Calculated properties

compound; space group; functional; result
CoGaV3Se8; R3m; r2SCAN shifted to the HSE06 gap; "refractive index at long wavelengths 3.49; electronic permittivity 12.2; refractive index at 589 nm 3.97; birefringence at long wavelengths 0.103; birefringence at 589 nm 0.065; onset of direct absorption at 1 per μm 1.36 eV"
Ta4Mn2Si5; Ibam; r2SCAN meta-GGA; resistivity times mean free path along worst axis 75.3 ×10⁻¹⁶ Ω m²
SrMg2Cu2; C2/m; r2SCAN meta-GGA; volume 23.0 Å³/atom
V4CrFe; P4/mmm; r2SCAN meta-GGA; "wavelength (dip in reflectance) 440 nm; reflectance (dip in reflectance) 54 %"